Simulation summary

We ran HSE06 on an O vacancy with added F near the interface of nitrided SiO2 on the polar faces of 4H-SiC (0.9 Å inside the nitrided a-SiO2 layer from interface 1, the (0001) Si face of 4H-SiC) (remark: one site in one model; shallow levels aren't counted) and found that its favored charge state with the Fermi energy at the 4H-SiC VBM is 1 e and its stable charge state at the CBM of 4H-SiC is -1 e.